Fe3Co2Ni7 in C2, (001) surface, 6.0 Å film; MEAM (force field); surface energy σ: 1.92 J m-2
(001)-oriented orthorhombic TaRh2 surface in #62, 12.3 Å film; PBEsol; density of states within about 0.2 eV of the Fermi energy: 0.550 states/eV per atom